Calculated properties

ωB97M-V//ωB97X-D3(BJ) run on the gas-phase ion-pair formation e⁻ + Al(tBu)Cl2 → AlCl2⁻ + tBu⁺ + e⁻ (remark: not checked against measurements) finished: thermochemical threshold at 0 K = 7.27 eV
ωB97M-V//ωB97X-D3(BJ) run on gas-phase dissociative ionization e⁻ + SiEt(NMe2) → Si(NMe2)⁺ + C2H5 + 2 e⁻ (remark: not checked against measurements) finished: thermochemical threshold at 0 K = 9.17 eV
CCSD(T)//ωB97X-D3(BJ) run on dissociative electron ionisation of an isolated MgI(NH2) molecule giving neutral Mg(NH2), I⁺ and 2 outgoing electrons (remark: not checked against measurements) finished: thermochemical threshold at 0 K = 13.74 eV
r2SCAN-D4//ωB97X-D3(BJ) run on the gas-phase dissociative ionization e⁻ + RhCp(C2H4)2 → RhCp(C2H4) + C2H4⁺ + 2 e⁻ (remark: not checked against measurements) finished: thermochemical threshold at 0 K = 12.00 eV